DFT results

hexagonal intermetallic Sc2PdGa3 (P63/mmc, #194), neutral Sc vacancy defect, 36-atom supercell | r2SCAN+D3(BJ)-ATM | average DOS within approximately ±0.4 eV of the Fermi level 0.658 states/eV per atom
trigonal ordered PtS0.2Se0.8Te (P3m1, #156), Se-site P (site 4 of 4), 1 out of 12 | HISS | average DOS within approximately ±0.4 eV of the Fermi level 0.236 states/eV per atom
trigonal La3Pt9ZnB2 (lanthanum platinum zinc boride) (P-3m1, #164), B-site P, 1 out of 4 | DFT-r2SCAN | average DOS within approximately ±0.4 eV of the Fermi level 0.277 states/eV per atom
trigonal intermetallic Fe6Co5Pt (P-3m1, #164), Fe-site Ni (next to 8 Co and 6 Fe), 1 out of 18 | DFT-r2SCAN | average DOS within approximately ±0.4 eV of the Fermi level 0.607 states/eV per atom | spin polarization near the Fermi level -55.17 % | net magnetic moment of the simulation cell (spin only) 81.85 μB | highest spin moment of any atom 3.192 μB
TiSnPt2Se8 (C2/m), neutral Sn interstitial, 24-atom cell | r2SCAN+rVV10 | average DOS within approximately ±0.4 eV of the Fermi level 0.274 states/eV per atom
tetragonal intermetallic ScNi2Ag (P4/mmm, #123) | DFT-r2SCAN | average DOS within approximately ±0.4 eV of the Fermi level 0.421 states/eV per atom
Zr2InN (P63/mmc), Se substituting for N, 1 in 8 | DFT-r2SCAN | average DOS within approximately ±0.4 eV of the Fermi level 0.411 states/eV per atom
trigonal PdF3 (palladium fluoride) (P321, #150) | DFT-PBEsol | average DOS within approximately ±0.4 eV of the Fermi level 0.435 states/eV per atom
hexagonal Zr3Ti2Sb3 (zirconium titanium antimonide) (P63/mcm, #193), Ti-site W, 1 out of 8 | rev-vdW-DF2 | average DOS within approximately ±0.4 eV of the Fermi level 0.899 states/eV per atom
Al3N2As (P3m1), neutral N vacancy (site 1 of 4), 48-atom cell | MS-B86bl | average DOS within approximately ±0.4 eV of the Fermi level 0.137 states/eV per atom
Pd13Sn2 (P-1) | DFT-r2SCAN | average DOS within approximately ±0.4 eV of the Fermi level 0.939 states/eV per atom
LaPd6Bi (P4/mmm), Si substituting for Bi, 1 in 4 | DFT-HSE06 | average DOS within approximately ±0.4 eV of the Fermi level 0.275 states/eV per atom
tetragonal PbTe3 (lead telluride) (P4/nmm, #129), Te-site Cl (next to 6 Te), 1 out of 24 | DFT (LDA) | average DOS within approximately ±0.4 eV of the Fermi level 0.454 states/eV per atom
Ti5Si3 (P63/mcm), Ru substituting for Si, 1 in 12 | DFT-r2SCAN | average DOS within approximately ±0.4 eV of the Fermi level 0.736 states/eV per atom
orthorhombic intermetallic NbAu (Cmme, #67), Nb-site vanadium, 1 out of 16 | DFT-PBEsol | average DOS within approximately ±0.4 eV of the Fermi level 0.625 states/eV per atom
cubic intermetallic YRuIn3 (Pm-3m, #221), Ru-site Pt, 1 out of 6 | DFT-HSE06 | average DOS within approximately ±0.4 eV of the Fermi level 0.334 states/eV per atom